When the reaction RuCpEt(CO)2 → Ru(C5H5)Et(CO)* + CO* (RuCpEt(CO)2 = dicarbonyl(cyclopentadienyl)(ethyl)ruthenium) at a full inhibitor layer of butanethiol (bound by BuSH → C4H9S* + ½ H2; 5.7 per nm²), less one molecule per cell, on bare (0001) face of ruthenium (1.57 nm² supercell, gas pressure 10 Pa) is calculated with transition-state theory on optB88-vdW//r²SCAN+rVV10 (remark: not checked against measurements; from a constrained structure, not a true saddle; the inhibitors move aside, over an unknown barrier; the top may be a constrained point on the way into the layer; with estimated vibrations), the log10 of the net rate per site in s⁻¹, ignoring competing reactions (150 °C) is -11.4.
We ran transition-state theory on r²SCAN+rVV10 on the reaction [C3H5O]* + Hf(NMe2)4 → NMe2* + [C3H5O]Hf(NMe2)3 (Hf(NMe2)4 = tetrakis(dimethylamido)hafnium) at a full inhibitor layer of acetone (bound by acetone → C3H5O* + ½ H2; 4.7 per nm²) on bare W(110) (1.48 nm² cell, gas at 10 Pa) (remark: not checked against measurements; with estimated vibrations) and found that its log10 of the net rate per site in s⁻¹, ignoring competing reactions (150 °C) is -18.7, its log10 of the net rate per site in s⁻¹, ignoring competing reactions (250 °C) is -16.4 and its log10 of the net rate per site in s⁻¹, ignoring competing reactions (350 °C) is -14.8.
When the reaction [C6H6N]* + Ru(tmm)(CO)3 → [C6H6N]Ru(tmm)(CO)2* + CO (Ru(tmm)(CO)3 = tricarbonyl(trimethylenemethane)ruthenium) at a full inhibitor layer of aniline (bound by aniline → C6H6N* + H*; 1.7 per nm²), less one molecule per cell, on bare a-HfO2 (1.19 nm² supercell, gas pressure 10 Pa) is calculated with transition-state theory on optB88-vdW//r²SCAN+rVV10 (remark: not checked against measurements; an unconfirmed saddle; one patch of a glass that a learned potential made; the reference layer relaxed to a lower form; with estimated vibrations), the log10 of the net rate per site in s⁻¹, ignoring competing reactions (150 °C) is -6.6, the log10 of the net rate per site in s⁻¹, ignoring competing reactions (250 °C) is -5.4 and the log10 of the net rate per site in s⁻¹, ignoring competing reactions (350 °C) is -4.6.
When the reaction O-[C3H9Si]* + Cu(dmap)2 → O-Cu(dmap)* + [C3H9Si]dmap (Cu(dmap)2 = bis(1-dimethylamino-2-propoxo)copper) at a full inhibitor layer of (dimethylamino)trimethylsilane (bound by SiMe3(NMe2) + H* → SiC3H9* + C2H7N; 0.7 per nm²) on methylated amorphous SiO2 (a model of SiOCH), with 2.8 Si-CH3 and 1.4 OH per nm² (1.45 nm² cell, gas at 10 Pa) is calculated with transition-state theory on r²SCAN+rVV10 (remark: not checked against measurements; one patch of a glass that a learned potential made; the slab may have a lower form; with estimated vibrations), the log10 of the net rate per site in s⁻¹, ignoring competing reactions (150 °C) is -11.1, the log10 of the net rate per site in s⁻¹, ignoring competing reactions (250 °C) is -9.5 and the log10 of the net rate per site in s⁻¹, ignoring competing reactions (350 °C) is -8.4.
When the reaction RuO4 → RuO3* + O* at a full inhibitor layer of benzaldehyde (bound by benzaldehyde → benzaldehyde*; 2.2 per nm²), less one molecule per cell, on bare TiN(100) slab (1.78 nm² supercell, gas pressure 10 Pa) is calculated with transition-state theory on rev-vdW-DF2//r²SCAN+rVV10 (remark: not checked against measurements; from a constrained structure, not a true saddle; its electronic state is in doubt; other bonds change too; with estimated vibrations), the log10 of the net rate per site in s⁻¹, ignoring competing reactions (150 °C) is 4.3, the log10 of the net rate per site in s⁻¹, ignoring competing reactions (250 °C) is 4.3 and the log10 of the net rate per site in s⁻¹, ignoring competing reactions (350 °C) is 4.2.
We ran transition-state theory on optB88-vdW//r²SCAN+rVV10 on the reaction HfCp2Me2 → HfC11H13* + CH3* (HfCp2Me2 = bis(cyclopentadienyl)dimethylhafnium) at a full inhibitor layer of pyridine (bound by pyridine → C5H4N* + ½ H2; 4.7 per nm²), less one molecule per cell, on bare (111) face of copper (1.48 nm² supercell, gas pressure 10 Pa) (remark: not checked against measurements; a surface atom is drawn up, over an unknown barrier; from a constrained structure, not a true saddle; the final products' energy is unknown; with estimated vibrations) and found that its log10 of the net rate per site in s⁻¹, ignoring competing reactions (150 °C) is -37.4, its log10 of the net rate per site in s⁻¹, ignoring competing reactions (250 °C) is -30.6 and its log10 of the net rate per site in s⁻¹, ignoring competing reactions (350 °C) is -26.0.
We ran transition-state theory on r²SCAN+rVV10 on the reaction O-[C8H11O2Si]* + MoCl5 → O-MoCl4* + [C8H11O2Si]Cl at a full inhibitor layer of trimethoxy(phenyl)silane (bound by SiPh(OMe)3 + H* → SiC8H11O2* + CH4O; 1.8 per nm²) on a-Al2O3 with an OH site density of 7.2 sites/nm² (1.11 nm² supercell, gas pressure 10 Pa) (remark: not checked against measurements; a product has no bond to the surface, and might desorb; an unconfirmed saddle; one patch of a glass that a learned potential made; other bonds change too; the separated products may be too high; the slab has a lower form; with estimated vibrations) and found that its log10 of the net rate per site in s⁻¹, ignoring competing reactions (250 °C) is -1.3, its log10 of the net rate per site in s⁻¹, ignoring competing reactions (400 °C) is -1.2 and its log10 of the net rate per site in s⁻¹, ignoring competing reactions (550 °C) is -1.2.
When the reaction Ru(EtCp)2 → C14H17Ru* + H* (by C-H scission; Ru(EtCp)2 = bis(ethylcyclopentadienyl)ruthenium) on bare TiC(100) slab (1.21 nm² supercell, gas pressure 10 Pa) is calculated with transition-state theory on optB88-vdW//r²SCAN+rVV10 (remark: r2SCAN+rVV10 missed its lab check on sticking probabilities; crowded by its periodic images; the product can fall back, so it assumes a further step that takes 1 s; with estimated vibrations), the log10 of the net rate per site in s⁻¹, ignoring competing reactions (150 °C) is -11.2, the log10 of the net rate per site in s⁻¹, ignoring competing reactions (250 °C) is -11.8, the log10 of the net rate per site in s⁻¹, ignoring competing reactions (350 °C) is -12.1 and the log10 of the net rate per site in s⁻¹, ignoring competing reactions (450 °C) is -12.3.